Computed values

r²SCAN predicts that NpPS4 (I41/acd) has a largest spin moment within a sphere of 3.76 μB, a mean spin splitting in the top 1 eV of filled states of 0.003 eV and a mean spin splitting in the bottom 1 eV of empty states of 0.013 eV.
r²SCAN+U predicts that BaSr₂Fe₂O₆ (I4/mmm) has a largest spin moment within a sphere of 3.70 μB.
r²SCAN predicts that Mn₃Ga₂Al (Cmmm) has a largest spin moment within a sphere of 3.37 μB.
r²SCAN+U predicts that NiMn₃Sn₂(PO₄)₆ (P1) has a largest spin moment within a sphere of 4.05 μB.
r²SCAN predicts that Y2FeSn6 (Cmmm) has a largest spin moment within a sphere of 2.50 μB.
r²SCAN gives Mg3CrPt12 (P4/mmm) a largest spin moment within a sphere of 3.06 μB.
r²SCAN+U gives RbCuPdF₅ (Pnma) a largest spin moment within a sphere of 0.80 μB, a mean spin splitting in the top 1 eV of filled states of 0.004 eV, a mean spin splitting in the bottom 1 eV of empty states of 0.012 eV and a best other order less best altermagnet of 0.1 meV per magnetic atom.
r²SCAN gives spinel CuCrTiS₄ (Imma) a largest spin moment within a sphere of 2.72 μB and a best other order less best altermagnet of -26 meV per magnetic atom.